DFT results

CaYAgCu (space group F-43m) was studied in mBEEF, where its DOS near EF (about ±0.4 eV) equals 0.683 states/eV per atom.

Within r2SCAN+SOC, the B_C defect (site 2 of 4) in Nb2W5C7 (space group P-6m2, hexagonal) (doped with 4.76% boron) is found to have a DOS near EF (about ±0.4 eV) of 0.382 states/eV per atom.

C15 TaV2 was studied in PBEsol, where its DOS near EF (about ±0.4 eV) equals 1.320 states/eV per atom.

Pt5PdNi6 (space group Immm, orthorhombic) was studied in r2SCAN+rVV10, where its DOS near EF (about ±0.4 eV) equals 1.059 states/eV per atom, its near-EF spin polarization equals -61.46 % and its maximum site-projected spin moment equals 0.960 μB.

The Al_Sn defect in Pd9CuSn2 (space group P4/mmm, tetragonal) (site fraction 1/4) was studied in r2SCAN, where its DOS near EF (about ±0.4 eV) equals 0.751 states/eV per atom.

The v_In^{0} defect in Zr4InC2Se (space group P-6m2, hexagonal) (32-atom host supercell) was studied in PBEsol, where its DOS near EF (about ±0.4 eV) equals 0.357 states/eV per atom.

Ti5Al2C2N (space group R-3m, rhombohedral) was studied in HSE06, where its DOS near EF (about ±0.4 eV) equals 0.293 states/eV per atom.

Within LDA, the Bi_Se defect in ordered Sc2Se0.5Te2.5 (space group C2/m, monoclinic) (site fraction 1/4) is found to have a DOS near EF (about ±0.4 eV) of 0.267 states/eV per atom.

The Ge_Ni^{0} defect (site 2 of 3) in Ru3Pd2Ni3Ge8 (space group Pm, monoclinic) (32-atom host supercell) was studied in PBEsol, where its DOS near EF (about ±0.4 eV) equals 0.390 states/eV per atom.

Within r2SCAN, Pd2Ag5 (space group C2/m) is found to have a DOS near EF (about ±0.4 eV) of 0.267 states/eV per atom.

Y2Sc2CSb2 (space group I4/mmm, tetragonal) was studied in HSE06, where its DOS near EF (about ±0.4 eV) equals 0.626 states/eV per atom.

Within rev-vdW-DF2, Pt substituting for Pd (site 2 of 3) in NbPd5 (space group C2/m) (20% Pt) is found to have a DOS near EF (about ±0.4 eV) of 0.810 states/eV per atom.

AgAu11Zn6Ga12 (space group P31m) was studied in r2SCAN+SOC, where its DOS near EF (about ±0.4 eV) equals 0.339 states/eV per atom.

The P_Se defect (site 3 of 4) in Mn3Se4Te2 (space group P3m1, trigonal) (site fraction 1/16) was studied in rVV10, where its DOS near EF (about ±0.4 eV) equals 0.568 states/eV per atom, its near-EF spin polarization equals -0.84 %, its total spin moment per cell equals 34.93 μB and its maximum site-projected spin moment equals 3.147 μB.

The v_Sn^{0} defect (12-fold site) in Sr3In8Sn3 (space group C2/m, monoclinic) (28-atom host supercell) was studied in HSE06, where its DOS near EF (about ±0.4 eV) equals 0.343 states/eV per atom.

Within r2SCAN, Ni2Ag2Cu2Al9 (space group P3m1, trigonal) is found to have a DOS near EF (about ±0.4 eV) of 0.223 states/eV per atom.